According to hybrid DFT (HSE06), substitutional silver (AgSi) in diamond cubic Si (charge -2, spin 1/2, about C1 symmetry, nucleus: Si with 3 Si at 2.32 to 2.36 Å and 1 Ag at 2.44 Å, with the most spin) (remark: the isotropic part lacks core polarization) has a principal ²⁹Si hyperfine value (smallest in size) of -173 MHz, a principal ²⁹Si hyperfine value (middle in size) of -174 MHz and a principal ²⁹Si hyperfine value (largest in size) of -266 MHz.
According to RPBE + defect scattering theory, a substitutional I atom in Ir (Fm3̄m) has a residual resistivity in the dilute limit of 5.55 μΩ cm per at.%.
At the DFT (r2SCAN) level, the Ti_Cu + C_i defect complex in cubic Cu (Fm-3m, #225) (108-site cell, d_pair = 4.08 Å, 1 host neighbor in common, CN(C–Cu) = 6) (remark: not checked against measurements) shows a binding energy (positive if they attract) of -0.005 eV.
According to transition-state theory on optB88-vdW//r2SCAN+rVV10, the reaction Mo(NtBu)2(NMe2)2 → Mo(NtBu)2(NMe2)* + NMe2* (Mo(NtBu)2(NMe2)2 = bis(tert-butylimido)bis(dimethylamido)molybdenum) at a full inhibitor layer of butanal (bound by butanal → C4H7O* + ½ H2; 5.6 per nm²) on bare (100) face of TiN (surface cell area 1.78 nm², p = 10 Pa) (remark: not checked against measurements; from a constrained structure, not a true saddle; its electronic state is in doubt; the final products' energy is unknown; the inhibitors move aside, over an unknown barrier; with estimated vibrations) has a log10 of the net rate per site in s⁻¹, ignoring competing reactions (150 °C) of -50.7, a log10 of the net rate per site in s⁻¹, ignoring competing reactions (250 °C) of -42.4 and a log10 of the net rate per site in s⁻¹, ignoring competing reactions (350 °C) of -36.8.
According to r2SCAN+rVV10, the etch step *GeF2 + HF(g) → *GeF2-F + H (on 1 O) (HF splitting its H-F bond) on fluorinated rutile GeO2(110), with 5.6 terminal F and 5.6 bridging F per nm² (at a site with one Ge that starts bonded to O at 1.84, O at 1.84, O at 1.86, O at 1.86, F at 1.92 and F at 1.92 Å, 1.07 nm² cell) (remark: not checked against measurements; sensitive to the slab's thickness) has an adsorption energy before reaction (negative if bound) of -0.36 eV.
According to hybrid DFT (HSE06), O_i in amorphous In2O3 (site that forms a peroxide in charge state 0, with O–In bond lengths of 2.15 and 2.40 Å for one O and 2.20, 2.23 and 2.26 Å for the other) (remark: a learned potential made the glass; not checked against measurements, and a related check on crystals missed; a single hole may be bound too weakly; one site in one model) has a transition level below conduction band (0/-1) of -0.12 eV, a transition level below conduction band (-1/-2) of 0.91 eV, a transition level above valence band (0/-1) of 2.04 eV and a transition level above valence band (-1/-2) of 1.00 eV.
According to HSE06 ΔSCF, an added Cl atom (bonded to 1 Zn at 2.36 Å, 1 Al at 2.52 Å and 1 Ga at 2.52 Å; 0.8 Å into the amorphous InGa3Zn2O8 from the interface) at an O vacancy with added Cl (charge +1; 0.8 Å into the amorphous InGa3Zn2O8 from the interface) in a stack of amorphous Al2O3 on amorphous InGa3Zn2O8 (remark: atoms' shifts narrowly missed their lab check; one small model of the interface) has a core-level Cl 2p3/2 binding energy (from the valence band maximum of amorphous InGa3Zn2O8, calibrated to one measured line) of 197.10 eV.
At the transition-state theory on r2SCAN+rVV10 level, the reaction [C6H13S]* + Hf(NMe2)4 → NMe2* + [C6H13S]Hf(NMe2)3 (Hf(NMe2)4 = tetrakis(dimethylamido)hafnium) at a full inhibitor layer of hexanethiol (bound by HexSH → C6H13S* + ½ H2; 5.7 per nm²) on clean Ru(0001) (surface cell area 1.57 nm², p = 10 Pa) (remark: not checked against measurements; from a constrained structure, not a true saddle; the final products' energy is unknown; with estimated vibrations) shows a log10 of the net rate per site in s⁻¹, ignoring competing reactions (150 °C) of -82.9, a log10 of the net rate per site in s⁻¹, ignoring competing reactions (250 °C) of -68.4 and a log10 of the net rate per site in s⁻¹, ignoring competing reactions (350 °C) of -58.4.
According to rev-vdW-DF2 on r2SCAN+rVV10 geometries, single Ir atom on suspended single-layer 1T-SnS2 with one V_S in the top face (remark: not checked against measurements) has a barrier to pass through the sheet from its deepest site of 2.69 eV.
At the scalar-relativistic PBE0 level, the krypton–hafnium neutral-atom pair in isolation (spin treatment: unrestricted, state: lowest found) (remark: unlike r2SCAN's) shows a net number of unpaired spins (1.2 Å apart) of 2, a net number of unpaired spins (1.3 Å apart) of 2, a net number of unpaired spins (1.4 Å apart) of 2, a net number of unpaired spins (1.5 Å apart) of 2 and a net number of unpaired spins (1.6 Å apart) of 2.
According to ωB97M-V/SMD//B3LYP-D4, Ge–Ge bond cleavage by water in the Ge cluster model Ge(GeH3)2(OH)-GeH3 in the aqueous phase (extra explicit H2O: 3, medium: pure water, mechanism: direct with no adduct) (remark: this method missed its lab check; rough, as its top isn't a saddle; ωB97M-V's barriers for Ge and SiGe are far above those from measured etch rates) has a Gibbs energy barrier at 25 °C (largest rise from the reactants or any minimum reached first) of 142.4 kJ/mol and a log10 of the Eyring rate per bond in s⁻¹ (25 °C, in pure water) of -12.2.
At the CCSD(T)//ωB97X-D3(BJ) level, the gas-phase dissociative electron attachment e⁻ + GeMe2 → GeMe + CH3⁻ (remark: not checked against measurements; a structure keeps a stray imaginary mode) shows a thermochemical threshold energy at 0 K of 2.68 eV.
According to r2SCAN+rVV10, Cl_ad on free-standing ML 2H-WSe2 (remark: not checked against measurements) has a formation energy when neutral (from Cl2 gas) of 0.33 eV.
According to ωB97M-V/SMD//B3LYP-D4 with 12 explicit outer waters plus a DLPNO-CCSD(T) correction found without them, the reaction of the [Cu(H2O)4]⁺ cation with the C4H5NO4²⁻ dianion in water to produce [Cu(C4H5NO4)(H2O)]⁻ plus 3 H2O (ligand, in any protonation state: iminodiacetate) (remark: the same calculation in ωB97M-V/SMD missed its lab check; the method's mean absolute error on like measurements is 2.3 log units; a structure keeps a stray imaginary mode) has a log10 of the binding constant at 25 °C of 9.2.
At the r2SCAN + T-matrix and Boltzmann transport level, chromium at the silicon position (CrSi) in 4H-SiC (P6_3mc, #186) (4H, Si(h) site, neutral charge state, 2 unpaired electrons, defect concentration 1×10²⁰ cm⁻³) (remark: this method missed its lab check; leaves out scattering by the defect's spin or reorientation) shows a lattice thermal conductivity at 300 K (perpendicular to c) of 258 W/(m K) and a lattice thermal conductivity at 300 K (along c) of 227 W/(m K).
According to ωB97M(2)//PBE0-D3(BJ), the gas-phase reaction InEtCl2 → InHCl2 + C2H4 (remark: not checked against measurements) has an activation enthalpy at 298 K (one step) of 206.5 kJ/mol.
According to PBEsol ΔSCF on r2SCAN+rVV10 geometries, a C atom (bonded to 3 H and C; one of 3 alike) of intact adsorbed (2,4-dimethylpentadienyl)(ethylcyclopentadienyl)ruthenium on clean W(110) (θ = 0.88 nm⁻²) (remark: its lab check passed, but had no case like this; partly dissociated, with a bond stretched by over 18%) has a core-level C 1s binding energy (from the Fermi level, calibrated to one measured line) of 285.00 eV.
According to HSE06 on r2SCAN geometries, an O atom (bonded to 2 In and 1 Zn at 1.90 to 2.03 Å) in a-InGaZnO4 (low density, 4.75 g/cc) (defect-free, melt-quenched sample 2) (remark: such values missed their lab check; a learned potential made the glass) has a quadrupole coupling C_Q of ¹⁷O of 5.66 MHz.
According to scalar-relativistic CCSD(T), the cadmium–iridium neutral-atom pair in isolation (lowest electronic state found, head-on collision, vs. center-of-mass energy) (remark: not checked against measurements) has a distance of closest approach (at 300 eV) of 0.988 Å.
At the DFT (r2SCAN) level, a Ga atom (bonded to 5 O; 3.90 Å from the defect) at an O vacancy holding one H (charge -1; as H on metal; the missing O was bonded to 3 Ga; nearest metals Ga at 1.7 Å, Ga at 1.8 Å, Ga at 2.5 Å, Ga at 3.0 Å and Ga at 3.7 Å) in a-Ga2O3 (remark: such values missed their lab check; a learned potential made the glass; metals trap two of the electrons, and in HSE06 such forms are almost never as stable as charge +1) shows a quadrupole coupling C_Q of ⁷¹Ga of -11.3 MHz and a field-gradient asymmetry η of 0.62.
At the DFT (r2SCAN) level, an O atom (bonded to 1 In and 2 Zn; 2.22 Å from the defect) at an O vacancy (charge +2; the missing O was bonded to 2 In and 2 Ga; nearest metals Ga at 2.3 Å, In at 2.3 Å, Ga at 2.6 Å, In at 2.6 Å and In at 3.4 Å) in amorphous 4:2:3 indium-gallium-zinc oxide (remark: not checked against measurements; a learned potential made the glass; without the cell's charged background, about 0.2 eV higher per unit of positive charge; with the core hole its sign may differ) shows an initial-state O 1s binding-energy shift (relative to its element's mean in the defect-free film) of -0.23 eV and an initial-state O 1s binding-energy shift (relative to the same atom without the defect) of 0.36 eV.
At the r2SCAN+rVV10 level, the band of the bend of NH bonded to three Al (the highest in wavenumber of 4 such; one mode per cell) at the reacting site after the step N-H* + SiMe3(NMe2) → N-SiMe3* + HNMe2 on AlN(10-10), with one NH2 on each top Al and one H on each top N (0.9 nm² cell) (remark: the product may have lower forms) shows a harmonic wavenumber of 1040 cm-1 and a harmonic wavenumber with D in place of H of 793 cm-1.
According to PBE0-D3(BJ) on r2SCAN+rVV10 geometries, the reaction Si-C + NH3 → Si-NH2 + H-C of one molecule with one Si-C bond in Si36N22C28H54 model of a-SiCN:H at 39 at% H (scission of one 1.96 Å bond chosen for its low-lying transition state, with 1 N and 3 C around the attacked silicon and 1 H and 3 Si around the leaving carbon, whose other bonds lie 102°, 111° and 121° from it) (remark: the glass is a bond-switching model) has a calculated gap of the cell at Γ (before the molecule comes) of 5.67 eV, a calculated gap of the cell at Γ (with the molecule beside it, before it reacts) of 5.66 eV, a calculated gap of the cell at Γ (at the transition state) of 4.76 eV and a calculated gap of the cell at Γ (in the product) of 5.77 eV.
According to r2SCAN ΔSCF on r2SCAN+rVV10 geometries, a P atom (in Cl2P; bonded to 2 Cl, and to O of the surface) of reacted PCl3 (split into Cl2P (on O) and HCl (with H from the slab, with no bond to the surface)) on amorphous Al2O3 with 7.2 OH per nm² (coverage 0.90 per nm²) (remark: its lab check passed, but had no case like this; one small patch, and a learned potential made the glass; the surface is metastable, as it has a lower form; other products may be lower) has a core-level P 2p3/2 binding energy (from the vacuum level of the adsorbate-free surface, calibrated to one measured line) of 138.03 eV.
At the optB88-vdW//rev-vdW-DF2 level, the reaction Cu(acac)2* → Cu(acac)* + acac* on Al-terminated θ-CuAl2(001) precovered with 10.9 O per nm² (1.83 nm² cell, acac: acetylacetonate) (remark: the same calculation in rev-vdW-DF2 missed its lab check on clean surfaces' barriers; the surface itself rearranges; a bond is so stretched that an adsorbate may be little more than its pieces; the layer rearranges into a higher form than its reference, and a lower one may exist; an adsorbed state may be short-lived; the layer has a lower arrangement that the search missed; counts from the reactant's rearranged layer; the top may be too high, as its layer is in a higher form than the reactant's; only an estimate, as no saddle converged; further bonds break past the saddle; the top lies below the separated reactants or products) shows a reverse activation barrier from the separately adsorbed products of 2.39 eV.
According to RPBE//r2SCAN+rVV10, the reaction H(g) + Cl* → HCl(g) (abstraction by a radical) at a surface Si atom on Cl-terminated Si(001)-(2×1) with one subsurface Ge atom directly below the reaction site (A = 2.36 nm² per surface cell) (remark: not checked against measurements) has an adsorption energy before reaction (negative if bound) of 0.05 eV, a reaction energy (from the separated reactants to the separated products) of -0.70 eV, a reaction energy (from the separated reactants to the adsorbed products, before desorption) of -0.65 eV and a desorption energy of the gaseous product of -0.06 eV.
At the r2SCAN on r2SCAN+rVV10 geometries level, the reaction Si-H + HF → Si-F + H2 of one molecule with one Si-H bond in Si46N32C26H28 model of a-SiCN:H at 21 at% H (at one 1.49 Å bond picked as typical, with the attacked Si bonded to H at 1.49, N at 1.80, C at 1.88 and C at 1.96 Å, and the leaving H to 1 Si) (remark: barely checked against measurements; the glass is a bond-switching model; this glass's gap and easiest reactions may be those of defects; probably about 0.2 eV too low, to judge by coupled cluster on molecules) shows a transition-state energy (relative to the free gas and the empty glass) of 1.25 eV and an activation barrier (from the molecule's lowest state beside the bond) of 1.65 eV.
According to r2SCAN + Kubo-Greenwood on PBEsol geometries, amorphous HfAl (melt-quenched, atoms at rest) (remark: this method missed its lab check on glasses; a learned potential made the glass) has a residual resistivity of 199 μΩ cm.
According to r2SCAN-D4//ωB97X-D3(BJ), the BeF + F⁺ + 2e⁻ channel in the electron ionization of gas-phase BeF2 (remark: not checked against measurements) has a thermochemical threshold energy at 0 K of 24.50 eV.
According to r2SCAN-D4//ωB97X-D3(BJ), the gas-phase DEA reaction RhH2Cl + e⁻ → RhHCl⁻ + H (remark: not checked against measurements; a species has a lower, rearranged form) has a thermochemical threshold energy at 0 K of 0.68 eV.
At the RPBE on rescaled rev-vdW-DF2 geometries level, Si in place of one Rh atom 2.3 Å below the Al/Rh-terminated RhAl(110) surface (remark: the same calculation in rev-vdW-DF2 missed its lab check on pure metals; metastable, as a structure with a displaced host atom lies lower) shows a substitution energy (Si taken from solid Si, Rh returned to solid Rh) of 2.57 eV and a segregation energy (from the like site 4.3 Å deep, negative if this site is favored) of -0.81 eV.
At the DFT (r2SCAN) level, La-doped, O-deficient tetragonal Hf0.5Zr0.5O2 (P42/nmc) with La on 12.5% of cation sites and compensating vacancies on 3.12% of O sites (coherent with the (001) plane of the polar phase at +2% biaxial strain, in its own most stable orientation, one SQS supercell (Hf14Zr14La4O62)) (remark: the same calculation in r2SCAN+rVV10 missed its lab check; the tetragonal cell is distorted, and is tetragonal only on average) shows a mean static permittivity (at fixed strain) of 39.4, a static permittivity normal to the film (at fixed strain, with its fourfold axis in the film's plane) of 42.5, a lowest principal static permittivity (at fixed strain) of 28.5, a middle principal static permittivity (at fixed strain) of 41.9 and a highest principal static permittivity (at fixed strain) of 48.0.